Calculated properties

We ran hybrid DFT (HSE06) on the (110) surface plane of MgRuIrGe (F4̄3m) (8.5 Å thick film) and found that its calculated VBM–CBM gap is 0.00 eV.

When Sc substituting for Ta in D022 TaPd3 (I4/mmm) (20% Sc) is calculated with DFT (r2SCAN), the cell length a is 3.910 angstrom, the c-axis length is 8.003 angstrom, the average nearest-neighbor distance at the 12-coordinate dopant site is 2.817 angstrom and the change in cell volume per atom is 0.743 %.

We ran PET-OMAD-S (machine-learned potential) on a neutral N vacancy (next to 3 Al and 1 Ga) in GaAl2N2As (P1) (24-atom cell, from the pure elements) and found that its E_f is 3.97 eV.

When Mn₂FeGeN (I4/mcm) is calculated with DFT (PBEsol), the DOS within ~0.4 eV of EF is 1.044 states/eV per atom.

When Ba₆O₅F (C2/m) is calculated with DFT (PBEsol), the Debye temperature from elastic constants is 288.0 K.

When the (001) surface plane of AgAl (P2₁/m) (13.3 Å thick film) is calculated with DFT (r2SCAN) (remark: doubtful), the DOS within ~0.2 eV of EF is 0.246 states/eV per atom.

When the (110) surface plane of PtCu₂Al (F4̄3m) (6.3 Å thick film) is calculated with SOGGA (remark: doubtful), the DOS within ~0.2 eV of EF is 0.442 states/eV per atom.

When Au2GeO3 (Cc) is calculated with DFT (PBEsol), the cell volume per atom is 15.0 Å³ per atom.